Simulation summary

Formula & Space group & Method & Result \\
\hline
hexagonal As3 Mn4 Sb1 & P-6m2 & r²SCAN & modulus of the Mn atomic spin moment with SO coupling 3.78 μB; modulus of the Sb atomic spin moment with SO coupling 0.17 μB; modulus of the As atomic spin moment with SO coupling 0.17 μB; net μ_spin (SOC) 14.80 μB per formula unit \\
tetragonal O6 Rh1 Ru1 Ta1 & P42nm & r²SCAN & modulus of the Ru atomic spin moment with SO coupling 0.99 μB \\